First-principles data

crystal & case & measured & functional & mass density [g/cm3] & mean nearest-neighbour distance [angstrom] & d_min(Cd–first shell) [angstrom] & first-shell Cd bond distance (max.) [angstrom] & strain perpendicular to the (001) plane [%] \\
\hline
perovskite CdCsF3 & biaxially strained by -1.6% in the (001) plane & unstrained CdCsF3 (perovskite (cubic), Pm-3m): density 5.639 g/cm³ (298 K, X-ray) & PBEsol & 5.783 & 2.387 & 2.193 & 2.256 & 1.211 \\